Calculated properties

Crystal  Symmetry  Case  Method  Maximum local spin moment [μB]
CdCl2-type CoCl2  R-3m  sheet, 3 layers  r2SCAN+rVV10  2.625
BaCd2Sb2  -  slab cut parallel to the (10-11) plane, about 7 Å thick (on the ordered crystal's own axes), with Eu for the outermost Ba  DFT (PBEsol)  6.641